r2SCAN gives NiAl (space group Pm-3m) (under [210] uniaxial tensile stress) (remark: past the first instability in r2SCAN) a minimum eigenvalue of the acoustic tensor at 30% tensile strain of 2.1 GPa and a minimum eigenvalue of the acoustic tensor at 35% tensile strain of -14.1 GPa.
r2SCAN predicts that SnO2 (space group P4_2/mnm) (rutile structure, uniaxial tensile stress along [001]) (remark: past the first instability in r2SCAN) has a minimum eigenvalue of the acoustic tensor at 22.5% tensile strain of 8.3 GPa.
r2SCAN gives NbAl3 (space group I4/mmm) (D022 structure, under a constant hydrostatic tension of 2 GPa, in tension along [100], other stresses relaxed, stress and strain counted from the hydrostatic state) (remark: past the first instability in r2SCAN) a minimum eigenvalue of the acoustic tensor at 15% tensile strain of 16.0 GPa.
r2SCAN predicts that TiN (space group Fm-3m) (in tension along [221], other stresses relaxed) (remark: past the first instability in r2SCAN) has a minimum eigenvalue of the acoustic tensor at 12.5% tensile strain of 75.2 GPa.
r2SCAN predicts that Cu3Sn (space group Pmmn) (D0a, b < c < a, (001)[010] shear, other stress components relaxed) has a stiffness of the softest long-wavelength acoustic mode at a shear strain of 12.2% of 2.4 GPa.